HSE06@PBE gives B4AlSbAs4 (Cm) (sheared by +3% between the [010] and [001] axes) a calculated band gap of 1.19 eV.

HSE06@PBE gives a 2D form of BiSbTe3 a calculated band gap of 1.14 eV.